crystal  symmetry  system  functional  remark  result
RhSn2  Cmce  -1% uniaxial strain along [100]  OFR2  doubtful: the average over energy may be far from the value at the Fermi level itself, and can even change the other way  mean density of states in a window of roughly ±0.4 eV centred on E_F 0.385 states/eV per atom
Sn9Si7  P3m1  at 6 GPa  TM  doubtful: the cell isn't fully relaxed  mean density of states in a window of roughly ±0.4 eV centred on E_F 0.173 states/eV per atom
Ba5Sr3Ca2Zn2  I4mm  I4mm order with 29% unlike pairs  DFT-PBEsol  -  mean density of states in a window of roughly ±0.4 eV centred on E_F 1.319 states/eV per atom; ΔE relative to the Imm2 configuration 7.147 meV atom⁻¹
La2BiTe  Cmme  +0.75% biaxial strain in the (001) plane  DFT (r2SCAN)  -  mean density of states in a window of roughly ±0.4 eV centred on E_F 0.528 states/eV per atom; elastic strain energy 1.247 meV atom⁻¹; average in-plane stress (σ_xx + σ_yy)/2 (tensile > 0) 0.730 GPa
Ca8Ni3Pt  Pm  -2.4% uniaxial strain along [001]  DFT-PBEsol  -  mean density of states in a window of roughly ±0.4 eV centred on E_F 0.722 states/eV per atom; elastic strain energy 2.086 meV atom⁻¹; stress along the uniaxial loading direction (positive for tension) -0.936 GPa
Hf3TiTa4Si4  Amm2  -3% uniaxial strain along [010]  BEEF-vdW  -  mean density of states in a window of roughly ±0.4 eV centred on E_F 0.498 states/eV per atom; elastic strain energy 18.47 meV atom⁻¹; stress along the uniaxial loading direction (positive for tension) -11.49 GPa
Hf4V2Ge5  Ibam  -  DFT (r2SCAN)  -  mean density of states in a window of roughly ±0.4 eV centred on E_F 0.481 states/eV per atom
VNiAs  Pnma  -  MGGAC  -  mean density of states in a window of roughly ±0.4 eV centred on E_F 0.617 states/eV per atom
Ge2Sb2Se5  P-3m1  P-3m1 order with 14% unlike pairs  revTPSS  -  mean density of states in a window of roughly ±0.4 eV centred on E_F 0.191 states/eV per atom
TiMnRh2  Pmmm  -  DFT-PBEsol  -  mean density of states in a window of roughly ±0.4 eV centred on E_F 0.692 states/eV per atom; maximum local spin moment 3.220 Bohr magnetons
La2Pt8P  Amm2  +2.4% uniaxial strain along [100]  rMS-RPBEl  -  mean density of states in a window of roughly ±0.4 eV centred on E_F 0.462 states/eV per atom
Cr3WB4  Pc  -  DFT-PBEsol  -  mean density of states in a window of roughly ±0.4 eV centred on E_F 0.578 states/eV per atom
Cd2Y4Au4ZnAgIn6  Imm2  -  r2SCAN+rVV10  -  mean density of states in a window of roughly ±0.4 eV centred on E_F 0.308 states/eV per atom
Sr2NiO2Br2  I4/mmm  no spin  OFR2  -  mean density of states in a window of roughly ±0.4 eV centred on E_F 0.552 states/eV per atom
Zr4V5  I4/mmm  no spin  HSEsol  -  mean density of states in a window of roughly ±0.4 eV centred on E_F 1.101 states/eV per atom
TiRuP2O8  Amm2  -  DFT (r2SCAN)  -  mean density of states in a window of roughly ±0.4 eV centred on E_F 0.299 states/eV per atom
Ni2In  Pnma  +1.5% uniaxial strain along [001], other dimensions held  DFT (r2SCAN)  -  mean density of states in a window of roughly ±0.4 eV centred on E_F 0.767 states/eV per atom; elastic strain energy 2.152 meV atom⁻¹; stress along the uniaxial loading direction (positive for tension) 3.562 GPa
NiAlCl6  C2/m  -  PBEsol+SOC  -  mean density of states in a window of roughly ±0.4 eV centred on E_F 0.340 states/eV per atom; maximum local spin moment 0.660 Bohr magnetons; largest magnitude of the atomic orbital moment μ_L 0.036 Bohr magnetons
HfVSe4  P21/m  spins ferromagnetic  rev-vdW-DF2  -  mean density of states in a window of roughly ±0.4 eV centred on E_F 0.475 states/eV per atom; spin polarization near E_F 45.67 %; maximum local spin moment 1.097 Bohr magnetons
W3ReS8  P-6m2  +1.5% biaxial strain in the (0001) plane  DFT (r2SCAN)  -  mean density of states in a window of roughly ±0.4 eV centred on E_F 0.290 states/eV per atom
LaNi2O4  I41/a  -  DFT (r2SCAN)  -  mean density of states in a window of roughly ±0.4 eV centred on E_F 0.411 states/eV per atom; spin polarization near E_F -60.47 %; shear modulus (VRH average) 48.47 GPa; isotropic Young's modulus in the Voigt–Reuss–Hill (VRH) scheme 132.7 GPa; C11 220.8 GPa; C12 116.8 GPa
IrCo5Ni  Cmcm  -  hybrid DFT (HSE06)  -  mean density of states in a window of roughly ±0.4 eV centred on E_F 0.424 states/eV per atom; spin polarization near E_F -39.02 %; maximum local spin moment 2.178 Bohr magnetons
Cu2PtNiAl4  P4/mmm  -  DFT (LDA)  -  mean density of states in a window of roughly ±0.4 eV centred on E_F 0.238 states/eV per atom
α-molybdenum digermanide  -  -  r2SCAN+D3(BJ)  -  mean density of states in a window of roughly ±0.4 eV centred on E_F 0.135 states/eV per atom
Mg8Ag6AlGa  I4/mmm  -  DFT-PBEsol  -  mean density of states in a window of roughly ±0.4 eV centred on E_F 0.300 states/eV per atom
niobium disulfide (NbS2)  P-6m2  -  r2SCAN+D3(BJ)  -  mean density of states in a window of roughly ±0.4 eV centred on E_F 0.687 states/eV per atom
HgInGa4Se8  P-42m  -1% biaxial strain in the (001) plane  DFT-PBEsol  doubtful: the average over energy may be far from the value at the Fermi level itself, and can even change the other way  mean density of states in a window of roughly ±0.4 eV centred on E_F 0.278 states/eV per atom
NiCu4  P42/m  -  DFT-PBEsol  -  mean density of states in a window of roughly ±0.4 eV centred on E_F 0.501 states/eV per atom
CoPtNi4Si6  Pmm2  -  DFT-PBEsol  -  mean density of states in a window of roughly ±0.4 eV centred on E_F 0.253 states/eV per atom
Ba2SrAl2SnO9  P-3m1  -  TM  -  mean density of states in a window of roughly ±0.4 eV centred on E_F 0.707 states/eV per atom
Nb5CoRu5Pt  Imm2  -  rVV10  -  mean density of states in a window of roughly ±0.4 eV centred on E_F 0.932 states/eV per atom
TiV2NbO8  C222  -  DFT (r2SCAN)  -  mean density of states in a window of roughly ±0.4 eV centred on E_F 0.431 states/eV per atom; spin polarization near E_F 98.13 %; maximum local spin moment 1.478 Bohr magnetons